DFT results

formula  symmetry  system  theory  remark  result
Si  -  Ag hopping between interstitial positions, singly positive  r²SCAN  -  three-dimensional diffusion barrier 0.36 eV
Cr1 Ta1 Zr1  Imma  Cr hopping between interstitial positions, path: the easiest  r2SCAN on a learned potential's paths  -  Em 0.40 eV
HfO2  -  Cu migration by the interstitial mechanism, polar orthorhombic, charge +2, unpaired electrons: 1  RPA+ on r2SCAN's orbitals  this method missed its lab check  migration barrier along [0 0 1] 1.91 eV
Ga1 N1  -  Au hopping between interstitial positions, singly positive  HSE06  this method missed its lab check  (0 0 1) in-plane migration barrier 1.11 eV
Ge1 O2  P4_2/mnm  vanadium hopping between interstitial positions, rutile, doubly positive, unpaired electrons: 3  HSE06  -  migration barrier along [0 0 1] 1.44 eV
C1 Si1  P6_3mc  Br hopping between interstitial positions, 4H, singly negative  HSE06  -  energy barrier for migration within the (0 0 1) plane 1.02 eV
O2 Zr1  P2_1/c  Cr hopping between interstitial positions, monoclinic, triply positive, unpaired electrons: 3  r²SCAN  -  migration barrier along [1 0 1] 2.28 eV; activation barrier for 3D migration (upper bound) 2.90 eV
ZnTe  -  V migration by the interstitial mechanism, zinc-blende, charge 0, unpaired electrons: 3  HSE06  The search reached its limit of time before it had tried every likely hop, so a lower path is likelier than usual; In r2SCAN, at the highest saddle, a mostly filled level lies 0.31 eV above the host's conduction edge, so with that method's gap the defect may not hold this charge there; If the spin changes on the way, to 5 unpaired electrons, the barrier in r2SCAN could be as low as 0.73 eV; If the spin changes on the way, to 5 unpaired electrons, the barrier in HSE06 could be as low as 0.82 eV; this method missed its lab check  three-dimensional diffusion barrier 0.96 eV
Hf1 O4 Si1  I4_1/amd  Ru hopping between interstitial positions, zircon-type, singly positive, unpaired electrons: 1  r²SCAN  If the spin changes on the way, to 3 unpaired electrons, the barrier in r2SCAN could be as low as 1.05 eV; If the spin changes on the way, to 3 unpaired electrons, the barrier in HSE06 could be as low as 1.08 eV  migration barrier along [0 0 1] 1.40 eV; activation barrier for 3D migration (upper bound) 3.24 eV
Al2 O3  R-3c  La hopping between interstitial positions, corundum, triply positive  r²SCAN  r2SCAN's barrier changed by -0.49 eV from the smaller supercell to the larger, so it may not be converged in the cell's size; In r2SCAN a form with the displaced host atom further from the guest, or the host further rearranged, lies up to 0.6 eV below the lowest compact form  three-dimensional migration energy 4.33 eV
N4 Si3  P6_3/m  Fe hopping between interstitial positions, β-phase, singly positive, unpaired electrons: 3  HSE06  -  migration barrier along [0 0 1] 0.55 eV
O2 Ti1  -  Ca hopping between interstitial positions, rutile, doubly positive  RPA+ on HSE06's orbitals  The test that the top is a first-order saddle didn't settle; In earlier runs, with structures that HSE06 relaxed itself, its barrier was 1.40 eV, so r2SCAN's may not suit this or the later methods; this method missed its lab check  migration barrier along [0 0 1] 1.37 eV